DFT results

Calculations on CrIr3 [P63/mmc] with r²SCAN yield a colour CIELAB (L*) of 84, a colour CIELAB (a*) of -2, a colour CIELAB (b*) of -3 and a colour CIELAB (C*) of 4.